Compound  Space group  Case  Method  Remark  Net moment [μB/atom]  observed
CsLiCoF4  P4/mmm, #123  -  HSEsol  not the ground state  0.43  -
Sr2CeWS6  P4/mmm, #123  under 8 GPa pressure  DFT (PBE)  doubtful  0.00  -
NbWCo4  F-43m, #216  -  AM05  -  0.08  -
Ir3Co2Al5  C2/m, #12  -  DFT (PBEsol)  -  0.00  -
CrMnO4  Cmmm, #65  +2.4% axial strain in the [001] direction  DFT (PBE)  -  0.16  unstrained Mn0.5Cr0.5O2 (alloy, orthorhombically distorted rutile, CaCl2 type, Pnnm): saturation moment per atom 0.107 μB
LiV2O4  Imma, #74  -  DFT (r2SCAN)  -  0.43  -
Sr2MnAlF9  P21, #4  -  PBE+U  -  0.39  -
CoPt2Ni  Pmmm  -  DFT (r2SCAN)  -  0.92  -
WCrO4  Cmmm, #65  -  DFT (r2SCAN)  -  0.67  -
ScFeO3  R3m  -  revTPSS  -  0.50  -
MnFeNiO4  Imma, #74  -  DFT (PBEsol)  -  0.14  -
GdPd6As4  P-6m2  -  PBE+U  -  0.00  -